DFT results

* B1 yttrium(III) nitride, neutral Y vacancy (V_Y), in the yttrium-rich limit, using a cell of 32 atoms: MACE-MPA-0 (machine-learned potential) E_form 7.4 eV
* WMoS3Se in P3m1, neutral S-on-Se antisite, 24-atom cell, from the pure elements: r2SCAN+D3(BJ) E_form -0.5 eV
* ordered W0.75Mo0.25S2 in Pmm2, neutral W vacancy (V_W) (site 3 of 3), 24-atom supercell, referenced to the pure elements: PET-OMat-S (machine-learned potential) (remark: doubtful: it includes the strain energy of another functional's geometry) E_form 6.0 eV
* zinc-blende GaN in F-43m, neutral Ga vacancy, 32-atom cell, N-rich: PBEsol E_form 6.3 eV
* MoCrC2 in P-3m1, neutral Mo on the Cr site (Mo_Cr), 36-atom supercell, referenced to the pure elements: PET-OMat-S (machine-learned potential) E_form 0.0 eV
* γ-CuTi-type ZrAg, neutral Ag vacancy (V_Ag), in the zirconium-rich limit, using a cell of 32 atoms: r2SCAN E_form 1.0 eV
* Al3PAs2 in Imm2, neutral Al vacancy (V_Al) (next to 2 As and 2 P), 30-atom supercell, referenced to the pure elements: vdW-DF2 (remark: doubtful: it includes the strain energy of another functional's geometry) E_form 4.4 eV
* rock-salt lead monoselenide, neutral Pb vacancy (V_Pb), in the lead-rich limit, using a cell of 32 atoms: r2SCAN (remark: doubtful: it includes the strain energy of another functional's geometry) E_form 2.7 eV
* ordered Ga0.25Al0.75N in P-43m, neutral N vacancy (V_N), 32-atom supercell, referenced to the pure elements: PBEsol E_form 5.3 eV
* MgCdZnO3 in Imm2, neutral interstitial H (H_i), 30-atom supercell, referenced to the pure elements: PBE (remark: doubtful: it includes the strain energy of another functional's geometry) E_form 0.6 eV
* ordered Sn0.1Ge0.6Si0.3 in R3m, neutral Sn on the Ge site (Sn_Ge) (site 6 of 6), 30-atom supercell, referenced to the pure elements: MACE-MPA-0 (machine-learned potential) E_form 0.2 eV
* W2SSe2Te in P3m1, neutral Se vacancy (V_Se) (site 1 of 2), 24-atom supercell, referenced to the pure elements: MACE-MPA-0+D3(BJ) (machine-learned potential) E_form 2.9 eV